Simulation summary

* hexagonal CoCu (P63/mmc): PBEsol (remark: without LO-TO splitting) maximum zone-center phonon frequency (no LO-TO splitting) 283 cm^-1
* rhombohedral MgCdSTe (R3m), (11-20)-oriented surface, 8.6 Å thick: PBEsol mean nearest-neighbor separation 2.509 angstrom, distance between the top and bottom atomic planes of the slab 7.426 angstrom, smallest interatomic separation 2.378 angstrom